Simulation summary

Crystal, System, Functional, Remark, Distance from Hf to its nearest neighbor [Å]
amorphous HfO2 with one added Hf atom, "charge +4, mean over cells' lowest sites", r2SCAN meta-GGA, this method missed its lab check; a learned potential made the glass, 2.01